gaseous HfCl4(PH3)⁻, doublet, anion of: tetrachloro(phosphine)hafnium
functional: ωB97X-D3(BJ)
maximum Cl-Hf-P angle: 156 degrees

3-atom ruthenium nucleus on the clean MgO(100) surface, energetically preferred flat adsorption geometry
functional: r2SCAN+rVV10
remark: its magnetic state differs between methods
d_min(Ru-Ru) in the cluster: 2.36 angstrom
d_min to surface O: 2.09 angstrom
cluster charge by Bader (QTAIM) partitioning: -0.40 e
cluster-projected net spin moment, Hirshfeld scheme: 7.6 Bohr magnetons
E_adh (vs. isolated cluster at its as-adsorbed geometry, positive if bound): 2.53 eV

CH3N(CH)CH on Al/Rh-terminated RhAl(110)
functional: rev-vdW-DF2
nearest surface Al distance from adsorbate C: 2.06 angstrom
nearest surface Rh distance from adsorbate C: 1.99 angstrom
largest C-H bond length inside the adsorbate: 1.10 angstrom
largest C-N bond length inside the adsorbate: 1.47 angstrom

Zn and Ti co-doped wurtzite GaN (8.33% and 8.33% of cation sites, respectively), stress-free, Ga40Zn4Ti4N48 SQS supercell, one configuration, monodomain
functional: DFT-HSE06
remark: not checked against measurements
piezoelectric stress coefficient e33: 0.85 C/m²
piezoelectric stress coefficient e31: -0.38 C/m²
piezoelectric stress coefficient e15: -0.23 C/m²
e31,f piezoelectric coefficient of a substrate-clamped film: -0.63 C/m²

bare TiN(100), reaction [C5H8O2]H* + RuO4 → [C5H8O2]ORuO2(OH)* at a full inhibitor layer of pivalic acid (bound by tBuCOOH → C5H9O2* + ½ H2; 3.9 per nm²), 1.78 nm² cell, gas at 10 Pa
functional: transition-state theory on r2SCAN+rVV10
remark: not checked against measurements; an unconfirmed saddle; each molecule is taken to wait as the bound ion; its electronic state is in doubt; the adsorbed precursor is ionized, so this holds only at about one per cell; the reference layer relaxed to a lower form; with estimated vibrations
log10(r_net / s⁻¹) per site at 150 °C, competing reactions neglected: -6.7
log10(r_net / s⁻¹) per site at 250 °C, competing reactions neglected: -4.8
log10(r_net / s⁻¹) per site at 350 °C, competing reactions neglected: -4.3

gas-phase dissociative electron attachment e⁻ + Rh(OMe) → Rh⁻ + OCH3
functional: CCSD(T)//ωB97X-D3(BJ)
remark: not checked against measurements; an atom's spin-orbit lowering may be too small
0 K thermochemical limit for the reaction: 1.42 eV

Hf0.5Zr0.5O2:Gd (Pca2₁, 6.25% cation-site substitution, 1.56% of O sites vacant for charge balance), (111) film, biaxial strain ε = +3%, one quasi-random cation arrangement in a Hf15Zr15Gd2O63 cell
functional: r2SCAN+rVV10
remark: not checked against measurements
unit-cell edge length a: 5.330 angstrom
lattice constant b: 5.128 angstrom
lattice constant c: 5.140 angstrom

dissociation of adsorbed SiBr2I2 into SiBr2I* and I* on Si-terminated t-MoSi2(112) (tetragonal)
functional: RPBE//rev-vdW-DF2
remark: not checked against measurements; an adsorbate has partly split
reaction energy at infinite separation of the adsorbed species: -0.75 eV

gaseous ZrCl3(NMe2), name: trichloro(dimethylamido)zirconium
functional: ωB97M-V//ωB97X-D3(BJ)
remark: not checked against measurements
vertical ionization potential: 9.23 eV
vertical EA: 0.47 eV
adiabatic electron affinity: 1.09 eV
vertical photodetachment energy of the anion: 1.69 eV

amorphous In-Ga-Zn-O (In:Ga:Zn = 3:1:1), In atom (neighbours O at 2.07, 2.07, 2.08, 2.24 and 2.37 Å; nearest metal Zn at 3.10 Å; 3.65 Å from the defect) at an O vacancy (charge +1; the missing O was bonded to 2 In and 1 Zn; nearest metals In at 1.5 Å, In at 2.5 Å, Zn at 2.7 Å, Ga at 3.2 Å and In at 3.5 Å)
functional: DFT-r2SCAN
remark: not checked against measurements; a learned potential made the glass; this method's Ga and In couplings were 30 to 70% too small in two measured radicals; the isotropic part lacks core polarization; this form is never the stable one in HSE06
a_iso(¹¹⁵In): 86.9 MHz
¹¹⁵In hyperfine coupling tensor principal component (smallest in magnitude): 84.5 MHz
principal value of A(¹¹⁵In) with the second-largest magnitude: 84.8 MHz
principal hyperfine parameter Aii of ¹¹⁵In (largest in magnitude): 91.4 MHz

Ge-Si oxidation reaction of GeF3-SiH3 (a molecular model of SiGe) with aqueous peroxyacetic acid, explicit solvation by 3 extra waters, 1 molar etchant, oxidation in more than one elementary step
functional: r2SCAN-D4/SMD//B3LYP-D4
remark: this method missed its lab check; the change with temperature is unreliable; ωB97M-V's barriers for Ge and SiGe are far above those from measured etch rates
base-10 logarithm of the per-bond Eyring rate in s⁻¹ at 80 °C and an etchant concentration of 1 mol L⁻¹: 6.9

reaction SiH* → H* + Si* on Si-terminated ZrSi2(021) (axes c < a < b)
functional: RPBE//rev-vdW-DF2
remark: not checked against measurements
reaction energy at infinite separation of the adsorbed species: -0.18 eV

the asymmetric 78.6° tilt grain boundary about [110], (0 0 1)/(-7 7 2) in bcc Mo
functional: PBEsol + Landauer transport
remark: the same calculation in r2SCAN missed its lab check
areal resistance: 0.904 fΩ m²
average electron reflection coefficient, incident from the (0 0 1) grain: 53.9 %
average electron reflection coefficient, incident from the (-7 7 2) grain: 52.1 %
Landauer G/A: 0.5867 ×10¹⁵ S/m²

GaAs (space group F-43m, cubic), Ti_Ga at the (110) APB, with an in-plane translation away from the ideal structure, q = +1
functional: r2SCAN (VASP)
remark: not checked against measurements
E_seg at the site nearest the fault plane, negative for binding: 0.604 eV
segregation energy at the lowest-energy site near the fault (negative = bound): -0.041 eV

β-Si3N4 (space group P63/m), Sb on Si's site, net spin 1 μB at charge -2 and 0 μB at charge -3
functional: DD-r2SCAN
remark: it has rearranged away from the named sites; one vibration describes it poorly; such barriers missed their lab check, and real ones can be far lower
classical barrier to electron trapping by the defect in charge state -2, from configuration-coordinate curves: 0.01 eV
activation barrier for capture of an electron at charge -2, Marcus model: 0.02 eV

hydroxylated monoclinic ZrO2(-111), with 4.5 bridging OH per nm², reaction O-[C3H9Si]* + Ru(EtCp)2 → O-Ru(EtCp)* + [C3H9Si]EtCp (Ru(EtCp)2 = bis(ethylcyclopentadienyl)ruthenium) at a full inhibitor layer of (dimethylamino)trimethylsilane (bound by SiMe3(NMe2) + H* → SiC3H9* + C2H7N; 3.0 per nm²), 1.33 nm² cell
functional: ωB97M-V//r2SCAN+rVV10
remark: not checked against measurements; from a constrained structure, not a true saddle
transition-state energy referenced to the reactants at infinite separation: 6.12 eV
Ea from the adsorbed state: 6.81 eV